Computed values

Q: What does r²SCAN+rVV10 give for TaPO2N2 (space group Cmcm)?
A: The formation energy from the elements is -1.78 eV/atom.

Task: estimate the r2SCAN result for CoNbTe2 (space group Cmce).
Answer: formation energy from the elements -0.37 eV/atom

Q: What does r²SCAN+U give for NaCo3O6 (space group Cmcm)?
A: The formation energy from the elements is -1.20 eV/atom.

Task: estimate the r²SCAN+rVV10 result for (H3O)MgAlF6 (space group Ima2).
Answer: formation energy from the elements -2.83 eV/atom

Q: What does r2SCAN give for Ba4Mn3O10 (space group Cmce)?
A: The formation energy from the elements is -2.67 eV/atom.

Task: estimate the PBE result for thulium nickel borocarbide (TmNi2B2C) (space group I4/mmm).
Answer: formation energy from the elements -0.52 eV/atom

Q: What does r2SCAN give for ordered K0.5Na0.5S (space group P63/mmc)?
A: The formation energy from the elements is -1.06 eV/atom.

Q: What does r2SCAN give for Mn5N3 (space group I4/mmm)?
A: The formation energy from the elements is -0.54 eV/atom.

Q: What does r²SCAN+rVV10 give for LiH6AsO6 (space group P21)?
A: The formation energy from the elements is -1.33 eV/atom.

Q: What does PBE give for Ba2CuAlS4 (space group Fddd)?
A: The formation energy from the elements is -1.46 eV/atom.

Q: What does HSE06 give for Cs2PtF6 (space group Fm-3m)?
A: The formation energy from the elements is -2.29 eV/atom.

Q: What does r2SCAN give for FeRuTe4 (space group P21/c)?
A: The formation energy from the elements is -0.19 eV/atom.

Task: estimate the PBE result for BaPd4Sn2 (space group I4/mcm).
Answer: formation energy from the elements -0.64 eV/atom

Task: estimate the r2SCAN result for Cu2MgS2 (space group C2).
Answer: formation energy from the elements -0.71 eV/atom

Task: estimate the r2SCAN result for chromous sulfide (CrS) (space group Cmcm).
Answer: formation energy from the elements -0.86 eV/atom
In experiments on CrS (monoclinic, C2/c), the formation enthalpy is -155.65 kJ/mol (298 K).

Q: What does r2SCAN give for Na2MgFeF6 (space group C2/m)?
A: The formation energy from the elements is -3.05 eV/atom.

Task: estimate the HSE06 result for Na2LuYO4 (space group C2/c).
Answer: formation energy from the elements -2.89 eV/atom

Q: What does r²SCAN+U give for Pb2V5O8(PO4)3 (space group P1)?
A: The formation energy from the elements is -2.35 eV/atom.

Task: estimate the r2SCAN result for LaPd2Be (space group Cmcm).
Answer: formation energy from the elements -0.65 eV/atom

Task: estimate the r2SCAN result for CaPdGa (space group Pnma).
Answer: formation energy from the elements -0.77 eV/atom

Q: What does r2SCAN give for ordered Cs1.5Rb0.5O (space group R-3m)?
A: The formation energy from the elements is -1.09 eV/atom.

Task: estimate the PBE result for La2Cu2Br (space group R-3m).
Answer: formation energy from the elements -0.70 eV/atom

Task: estimate the LDA result for hexasodium disilicate (Na6Si2O7) (space group P1).
Answer: formation energy from the elements -2.41 eV/atom
As measured, Na6Si2O7 (phase not stated) has a formation enthalpy of -3583 kJ/mol, or -2.4755 eV/atom (298 K).

Task: estimate the r²SCAN+D4 result for (SCl2)(POCl3) (space group P-1).
Answer: formation energy from the elements -0.86 eV/atom

Q: What does r2SCAN give for V4S3Cl2 (space group R3m)?
A: The formation energy from the elements is -1.45 eV/atom.

Q: What does r2SCAN give for Ti2NbPb (space group P42/mmc)?
A: The formation energy from the elements is -0.07 eV/atom.

Task: estimate the r2SCAN result for Ba2AgReO6 (space group C2/m).
Answer: formation energy from the elements -2.21 eV/atom

Task: estimate the r²SCAN+rVV10 result for CsBi2CuS4 (space group P-3m1).
Answer: formation energy from the elements -0.59 eV/atom

Q: What does PBE give for C14 Laves phase ZrCr2?
A: The formation energy from the elements is -0.02 eV/atom.

Q: What does PBE give for Os3Rh (space group Pm-3m)?
A: The formation energy from the elements is 0.11 eV/atom.

Q: What does PBE give for Y2RhSi3 (space group P6/mmm)?
A: The formation energy from the elements is -0.94 eV/atom.

Task: estimate the r2SCAN result for LiGdO2 (space group R-3m).
Answer: formation energy from the elements -2.94 eV/atom